Compound, Symmetry, Method, Modulus of rigidity (G) [GPa], Young's modulus of elasticity [GPa]
CrMn5RhIr5Pd, #123, r2SCAN meta-GGA, 132, 326
Na2La2Mn2AlO10, #139, r2SCAN meta-GGA, 50, 133